DFT results

According to PBEsol, ordered Mg0.5Cd0.25Zn0.25Te (P-42m, #111) has a m_e* of 0.12 m0. At the r2SCAN level, KNaCdSe2 (I-4m2, #119) shows a m_e* of 0.21 m0. At the r2SCAN+D3(BJ) level, Ga4TeS3H4 (P1) shows a m_e* of 0.37 m0. At the HSE06 level, Ca4CdCuO6 (C2/m, #12) (remark: doubtful) shows a m_e* of 0.75 m0. According to PBEsol, ordered K0.5Na0.5ICl2 (P-1, #2) has a m_e* of 0.92 m0. According to r2SCAN+D3(BJ)-ATM, ordered Cs1.5K0.5PtH2 (P-4m2, #115) has a m_e* of 0.74 m0. According to r2SCAN, Li6PO5I (F-43m, #216) has a m_e* of 0.52 m0. According to MS1, Mg2Si2P3Bi (C2, #5) has a m_e* of 0.32 m0. According to r2SCAN, ordered Cs0.25K0.5Li0.25Cl (Cmmm, #65) has a m_e* of 0.47 m0. At the PBEsol+SOC level, SrZn2P2 (P-3m1, #164) shows a m_e* of 0.32 m0. According to r2SCAN, Sr3Sc2O6 (I4/mmm) has a m_e* of 1.31 m0. According to r2SCAN-L, ordered Cs0.75Rb0.25Au (Pm-3m, #221) has a m_e* of 0.38 m0. At the HSE06 level, Ba2Sr2P2O (I4/mmm) shows a m_e* of 0.27 m0. According to HSE06, ordered AgIn0.5Ga0.5Se2 (I-42m, #121) has a m_e* of 0.10 m0. According to PBEsol, NaMg2AlTe4 (I-42m, #121) has a m_e* of 0.18 m0. At the r2SCAN+SOC level, Sr2Sc2Si2PN5 (P1, #1) shows a m_e* of 1.93 m0. According to r2SCAN, HfZrSnS6 (P312, #149) has a m_e* of 0.54 m0. At the TASK level, Na4GaBr5 (I4/m) shows a m_e* of 0.43 m0. At the r2SCAN+rVV10 level, GaSnIO6 (P312, #149) shows a m_e* of 0.41 m0. According to r2SCAN, KBiSTe (R3m, #160) has a m_e* of 0.20 m0. At the TASK level, LiPbIrH6 (F-43m, #216) shows a m_e* of 0.49 m0. According to PBEsol, SnZrICl5 (P1) (remark: doubtful) has a m_e* of 0.77 m0. According to SOGGA11, B3N2P (Imm2) has a m_e* of 0.25 m0. According to rVV10, TiSn3S5Se3 (P3m1, #156) (remark: doubtful: the gap is so narrow that the bands may be inverted) has a m_e* of 0.51 m0.